Calculated properties

## NdTe2 (I4/mmm)
DFT-PBE results
ΔHf: -1.22 eV per atom

## SrCu3O4 (Cmmm, #65)
DFT-r2SCAN results
ΔHf: -1.33 eV per atom

## ZrNI (P4/nmm)
r2SCAN+rVV10 results
ΔHf: -1.60 eV per atom

## Sc4OsBrCl3 (P-1, #2)
HSEsol results
ΔHf: -1.59 eV per atom

## CaSiP (Pnma, #62)
LAK results
ΔHf: -0.70 eV per atom

## Sc2Zr5O13 (P1, #1)
DFT-PBE results
ΔHf: -3.42 eV per atom

## LiOH·H2O (Pm)
r2SCAN+D4 results
ΔHf: -1.36 eV per atom
experiment: LiOH(H2O) (C2/m): formation enthalpy -788.01 kJ/mol (298.15 K)

## CsNiWCl6 (P-6m2, #187)
r2SCAN+U+rVV10 results
ΔHf: -1.32 eV per atom

## Tl4Ca3Mn2S7 (P3m1, #156)
DFT-r2SCAN results
ΔHf: -1.34 eV per atom

## Cs2SnI2Cl2 (I4/mmm)
DFT-HSE06 results
ΔHf: -1.47 eV per atom

## Hf3O2Se2S2 (P-3m1, #164)
r2SCAN+rVV10 results
ΔHf: -2.35 eV per atom

## CaFe2O4-type NaAlGeO4, without spin polarization
DFT-r2SCAN results
ΔHf: -2.39 eV per atom

## BaNi3P (I4mm, #107)
r2SCAN+rVV10 results
ΔHf: -0.32 eV per atom

## AgMn2FeTe4 (P-4m2, #115)
DFT-r2SCAN results
ΔHf: -0.27 eV per atom

## Hf3Mo2N3 (I4/mmm, #139), without spin polarization
DFT-r2SCAN results
ΔHf: -1.48 eV per atom

## TlBr (thallium monobromide) (R3m, #160)
rev-vdW-DF2 results
ΔHf: -0.77 eV per atom
experiment: TlBr (Pm-3m): formation enthalpy -173.2 kJ/mol (298.15 K)

## HfVP (Pnma, #62)
DFT-r2SCAN results
ΔHf: -1.17 eV per atom

## Cs3IO4 (I-43m)
DFT-r2SCAN results
ΔHf: -0.97 eV per atom

## TbMnSi2 (Cmcm, #63)
DFT-PBE results
ΔHf: -0.63 eV per atom

## AgFeF5 (C2/m, #12)
r2SCAN+U results
ΔHf: -2.06 eV per atom

## BaMnCr2O8 (C2/m)
DFT-r2SCAN results
ΔHf: -2.27 eV per atom

## Y2Cl3 (diyttrium trichloride) (C2/m, #12)
r2SCAN+rVV10 results
ΔHf: -2.24 eV per atom

## B2O3 (diboron trioxide) (Cm, #8)
DFT-HSE06 results
ΔHf: -2.45 eV per atom
experiment: B2O3 (phase not stated): formation enthalpy -1273.5 kJ/mol (298.15 K)

## Th8Mo4O15(O2)(PO4)8 (P1)
r2SCAN+U results
ΔHf: -2.98 eV per atom

## ZnV2O6 (zinc metavanadate) (C2/m, #12), without spin polarization
r2SCAN+U results
ΔHf: -2.18 eV per atom

## ScNi2Sn (P63/mmc, #194)
DFT-PBE results
ΔHf: -0.53 eV per atom

## LaCuAs (P3), no spin
DFT-r2SCAN results
ΔHf: -1.09 eV per atom

## Bi2Sc2Hf3S12 (R3, #146)
r2SCAN+rVV10 results
ΔHf: -1.49 eV per atom

## Rb2RaMgBr6 (Fm-3m, #225)
r2SCAN+rVV10 results
ΔHf: -1.95 eV per atom

## MgBe(BH4)4 (P-4, #81)
r2SCAN+rVV10 results
ΔHf: -0.15 eV per atom

## Cs4Ag2Te3 (Cmcm, #63)
DFT-r2SCAN results
ΔHf: -0.83 eV per atom

## Li2BeF4 (Fd-3m)
r2SCAN+rVV10 results
ΔHf: -3.36 eV per atom
experiment: Li2BeF4 (hexagonal, R-3): formation enthalpy -2272.7 kJ/mol, or -3.365 eV/atom (298 K)